Ag1 Al1 Zr2 (P4/mmm), neutral Al interstitial (Alᵢ), 32-atom supercell, referenced to the pure elements
functional: DFT-r2SCAN
defect formation energy: 1.7 eV

Lu1 N2 Nb1 (P6₃/mmc), neutral Lu vacancy defect (Vac_Lu), 32-atom supercell, referenced to the pure elements
functional: PET-MAD-S 1.6 (machine-learned potential)
defect formation energy: 4.5 eV